First-principles data

Within PBEsol + transition-state theory with r2SCAN vibrations, the point defect Y_i in YSi (Cmcm) (remark: the same calculation in r2SCAN missed its lab check on diffusion in compounds) is found to have a log₁₀ of the defect's own diffusivity parallel to b (cm²/s, not multiplied by defect concentration) at 300 °C of -14.3.